{"compound": "gaseous InH3(OMe2)⁻", "system": "doublet, in loosely held pieces, anion of: (dimethyl ether)trihydridoindium", "method": "ωB97X-D3(BJ)", "zero-point vibrational energy [eV]": 2.620}
{"compound": "gaseous AlBr3(thf)⁺", "system": "doublet, cation of: tribromo(tetrahydrofuran)aluminium", "method": "ωB97X-D3(BJ)", "zero-point vibrational energy [eV]": 3.378}
{"compound": "gaseous Mo(NtBu)Cl2", "system": "name: (tert-butylimido)dichloromolybdenum", "method": "ωB97X-D3(BJ)", "zero-point vibrational energy [eV]": 3.528}
{"compound": "gaseous Nb(OH)", "system": "name: hydroxoniobium", "method": "ωB97X-D3(BJ)", "zero-point vibrational energy [eV]": 0.316}
{"compound": "gaseous GaMe2(AsH3)⁻", "system": "singlet, anion of: (arsine)dimethylgallium", "method": "ωB97X-D3(BJ)", "zero-point vibrational energy [eV]": 2.500}
{"compound": "gaseous MoCl(NCMe)2⁺", "system": "quintet, cation of: bis(acetonitrile)chloromolybdenum", "method": "ωB97X-D3(BJ)", "zero-point vibrational energy [eV]": 2.597}
{"compound": "gaseous MoF2Cl⁺", "system": "triplet, cation of: chlorodifluoromolybdenum", "method": "ωB97X-D3(BJ)", "zero-point vibrational energy [eV]": 0.155}
{"compound": "gaseous PtMe2⁻", "system": "doublet, anion of: dimethylplatinum", "method": "ωB97X-D3(BJ)", "zero-point vibrational energy [eV]": 1.865}
{"compound": "gaseous CoCl3⁺", "system": "quartet, rearranged, cation of: cobalt trichloride", "method": "ωB97X-D3(BJ)", "zero-point vibrational energy [eV]": 0.084}
{"compound": "gaseous SiO(OH)2⁻", "system": "doublet, anion of: dihydroxooxosilicon", "method": "ωB97X-D3(BJ)", "zero-point vibrational energy [eV]": 0.836, "lowest harmonic vibrational frequency [cm-1]": 130, "maximum harmonic wavenumber ν̃_max [cm-1]": 3879}
{"compound": "gaseous CH2FO", "system": "name: fluoromethoxy radical", "method": "ωB97X-D3(BJ)", "zero-point vibrational energy [eV]": 0.828, "lowest harmonic vibrational frequency [cm-1]": 559, "maximum harmonic wavenumber ν̃_max [cm-1]": 2978}
{"compound": "gaseous SnCl4(NMe3)⁻", "system": "doublet, anion of: tetrachloro(trimethylamine)tin", "method": "ωB97X-D3(BJ)", "zero-point vibrational energy [eV]": 3.458}
{"compound": "gaseous Si(NHtBu)2⁺", "system": "doublet, cation of: bis(tert-butylamido)silicon", "method": "ωB97X-D3(BJ)", "zero-point vibrational energy [eV]": 7.599}
{"compound": "gaseous MoO2Cl2⁻", "system": "doublet, anion of: dichlorodioxomolybdenum", "method": "ωB97X-D3(BJ)", "zero-point vibrational energy [eV]": 0.228, "lowest harmonic vibrational frequency [cm-1]": 112, "maximum harmonic wavenumber ν̃_max [cm-1]": 1026}
{"compound": "gaseous Mo(Me-amd)2", "system": "name: bis(N,N'-dimethylacetamidinato)molybdenum", "method": "ωB97X-D3(BJ)", "zero-point vibrational energy [eV]": 7.156}
{"compound": "gaseous SiCl3(OSiMe3)⁻", "system": "doublet, anion of: trichloro(trimethylsiloxy)silane", "method": "ωB97X-D3(BJ)", "zero-point vibrational energy [eV]": 3.285}
{"compound": "gaseous ScF2", "system": "name: scandium difluoride", "method": "ωB97X-D3(BJ)", "zero-point vibrational energy [eV]": 0.092}
{"compound": "gaseous SnMe(NH2)2⁺", "system": "singlet, cation of: diamido(methyl)tin", "method": "ωB97X-D3(BJ)", "zero-point vibrational energy [eV]": 2.391}
{"compound": "gaseous SiF2ClBr", "system": "name: bromochlorodifluorosilane", "method": "ωB97X-D3(BJ)", "zero-point vibrational energy [eV]": 0.258, "lowest harmonic vibrational frequency [cm-1]": 146, "maximum harmonic wavenumber ν̃_max [cm-1]": 988}
{"compound": "gaseous AlMe2(O2CH)⁺", "system": "doublet, cation of: (formato)dimethylaluminium", "method": "ωB97X-D3(BJ)", "zero-point vibrational energy [eV]": 2.570}
{"compound": "gaseous HfCl4(SMe2)", "system": "name: tetrachloro(dimethyl sulfide)hafnium", "method": "ωB97X-D3(BJ)", "zero-point vibrational energy [eV]": 2.271}
{"compound": "gaseous TeO3⁺", "system": "doublet, cation of: tellurium trioxide", "method": "ωB97X-D3(BJ)", "zero-point vibrational energy [eV]": 0.159}
{"compound": "gaseous NbF4Cl", "system": "name: chlorotetrafluoroniobium", "method": "ωB97X-D3(BJ)", "zero-point vibrational energy [eV]": 0.290, "lowest harmonic vibrational frequency [cm-1]": 74, "maximum harmonic wavenumber ν̃_max [cm-1]": 741}
{"compound": "gaseous ZrCl3I", "system": "name: trichloroiodozirconium", "method": "ωB97X-D3(BJ)", "zero-point vibrational energy [eV]": 0.124, "lowest harmonic vibrational frequency [cm-1]": 76, "maximum harmonic wavenumber ν̃_max [cm-1]": 440}
{"compound": "gaseous GaH(OMe)2⁻", "system": "doublet, anion of: hydridodimethoxogallium", "method": "ωB97X-D3(BJ)", "zero-point vibrational energy [eV]": 2.394}
{"compound": "gaseous RuI3", "system": "name: ruthenium triiodide", "method": "ωB97X-D3(BJ)", "zero-point vibrational energy [eV]": 0.055}
{"compound": "gaseous ZnCpCl⁺", "system": "doublet, rearranged, cation of: chloro(cyclopentadienyl)zinc", "method": "ωB97X-D3(BJ)", "zero-point vibrational energy [eV]": 2.287}
{"compound": "gaseous SeOF2⁺", "system": "doublet, cation of: difluorooxoselenium", "method": "ωB97X-D3(BJ)", "zero-point vibrational energy [eV]": 0.200}
{"compound": "gaseous GaH2Cl", "system": "name: chlorodihydridogallium", "method": "ωB97X-D3(BJ)", "zero-point vibrational energy [eV]": 0.399}
{"compound": "gaseous SnH(OMe)3⁻", "system": "doublet, anion of: hydridotrimethoxotin", "method": "ωB97X-D3(BJ)", "zero-point vibrational energy [eV]": 3.504}
{"compound": "gaseous WI2", "system": "name: tungsten diiodide", "method": "ωB97X-D3(BJ)", "zero-point vibrational energy [eV]": 0.029}
{"compound": "gaseous GaCl3(SMe2)⁺", "system": "doublet, in loosely held pieces, cation of: trichloro(dimethyl sulfide)gallium", "method": "ωB97X-D3(BJ)", "zero-point vibrational energy [eV]": 2.196}